First-principles data

La₄PTe₂Se (P2/m)
functional: PBEsol
Debye temperature from elastic constants: 250.1 K

PdIn (C2/m)
functional: HSEsol
average DOS within approximately ±0.2 eV of the Fermi level: 0.293 states/eV per atom
total energy with respect to the CsCl structure type: 28.62 meV atom⁻¹

AuSi (P6₃/mmc)
functional: r2SCAN
bulk modulus B: 118 GPa

Bi₂Ba₄S (I4/mmm), at 1.5 GPa
functional: PBE0
calculated VBM–CBM gap: 1.61 eV

Li3AgLu4Se8 (P-3m1)
functional: SCAN
remark: doubtful: it includes the strain energy of another functional's geometry
ΔHf: -1.69 eV per atom

BiGaIr₂Nb₂ (I4̄2d)
functional: HSE12s
calculated VBM–CBM gap: 1.12 eV

CuTa2O6 (P42/mnm), -4.5% uniaxial strain along [110], other dimensions held
functional: PET-OMat-S (machine-learned potential)
elastic strain energy: 17.18 meV atom⁻¹
uniaxial stress (tension positive): -12.73 GPa

Zn₄Rh₈CdMgSi₂ (I4/mmm)
functional: r2SCAN
length of lattice vector a: 5.952 angstrom
c lattice constant: 12.26 angstrom
crystal density: 9.773 g/cm³
nearest-neighbor distance averaged over all atoms: 2.563 angstrom
minimum first-shell coordination distance d_min of Rh: 2.524 angstrom
first-shell Rh bond distance (max.): 2.998 angstrom

Pb₄SSe₂Te (F222)
functional: HSE06
ΔHf: -0.52 eV per atom

CaHOBr (P6₃mc)
functional: MACE-MPA-0 (machine-learned potential)
C44: 13.39 GPa
νH: 0.322
polycrystalline longitudinal elastic wave velocity vl: 4.651 km/s
shear sound speed (polycrystalline): 2.384 km/s
Debye temperature from elastic constants: 304.8 K

MoCsTeO₆ (P312)
functional: PBEsol+DMFT
calculated VBM–CBM gap: 0.00 eV

Ga₃Fe₂Mn (Cmmm)
functional: PBEsol
length of lattice vector a: 3.722 angstrom
b: 11.17 angstrom
c lattice constant: 3.628 angstrom
crystal density: 8.271 g/cm³
nearest-neighbor distance averaged over all atoms: 2.583 angstrom

Cs₂H₂SSe (P1̄), at 1.5 GPa
functional: r2SCAN
crystal density: 3.977 g/cm³
nearest-neighbor distance averaged over all atoms: 1.950 angstrom
minimum first-shell coordination distance d_min of S: 1.338 angstrom
first-shell S bond distance (max.): 1.338 angstrom
relative volume change: -19.56 %

Sc5Ag4Al (P4/mmm), -0.75% biaxial strain in the (100) plane
functional: r2SCAN
average DOS within approximately ±0.2 eV of the Fermi level: 0.658 states/eV per atom
elastic strain energy: 0.531 meV atom⁻¹
⟨σ∥⟩ (tension positive): -0.628 GPa

TiB (titanium monoboride) (Pnma), +1.5% uniaxial strain along [100]
functional: BEEF-vdW
average DOS within approximately ±0.2 eV of the Fermi level: 0.511 states/eV per atom
elastic strain energy: 2.701 meV atom⁻¹
uniaxial stress (tension positive): 5.592 GPa

Y2Ag2MgGa2 (P1), P1 order
functional: HSE03+SOC
remark: doubtful: it includes the strain energy of another functional's geometry
energy relative to the ordered C2/m structure: 38.38 meV atom⁻¹

AlB6As7 (R3)
functional: GFN1-xTB (tight binding)
frequency of the lowest Γ-point optical mode (negative values denote imaginary frequencies): 136.6 cm-1

Ni₇Co₂Mn₃ (Pmmm), -1.5% uniaxial strain along [100]
functional: MEAM (force field)
average volume per atom: 11.2 A^3/atom

Ag₂Au₆CaSr₃ (F222), at 2 GPa
functional: PBEsol
average DOS within approximately ±0.4 eV of the Fermi level: 0.344 states/eV per atom

Al₃Ni₂ (P3̄m1), on the lattice of Rh2Al3
functional: AM05
average DOS within approximately ±0.2 eV of the Fermi level: 0.284 states/eV per atom

Y₂BaO₂ (I4/mmm)
functional: r2SCAN
length of lattice vector a: 3.979 angstrom
c lattice constant: 18.38 angstrom
crystal density: 3.960 g/cm³
nearest-neighbor distance averaged over all atoms: 2.587 angstrom

TiNb4Mo (F-43m)
functional: r2SCAN
average DOS within approximately ±0.2 eV of the Fermi level: 1.026 states/eV per atom
VRH shear modulus G: 46.65 GPa
E_Hill: 128.3 GPa
C11: 240.5 GPa
C12: 136.0 GPa
C44: 43.24 GPa

ScCuTe2 (R-3m)
functional: LDA
calculated VBM–CBM gap: 0.00 eV

C14 TaCo2 (P63/mmc), +3.6% biaxial strain in the (10-10) plane, other dimensions held
functional: EAM (force field)
elastic strain energy: 41.47 meV atom⁻¹
⟨σ∥⟩ (tension positive): 13.02 GPa